Simulation summary

We ran PBE+U on CdMnTiO4 [Imma, orthorhombic] and found that its energy of formation is -2.47 eV/atom.